DFT results

Crystal; Symmetry; System; Functional; Result
InAlO3; R-3; constrained to the GaAlO3 lattice; PBE; average distance from each atom to its closest neighbor 1.892 Å
copper chromium disulfide; R3m; -; LDA; magnetization M 0.75 Bohr magnetons per atom